We ran r²SCAN+rVV10 on monoclinic CdSn2I4Br2 (space group C2/m) (remark: doubtful: the cell and its end members may not have kept one structure) and found that its mixing enthalpy with respect to C2/m CdSn2I6 and C2/m CdSn2Br6 is 10.73 meV atom⁻¹.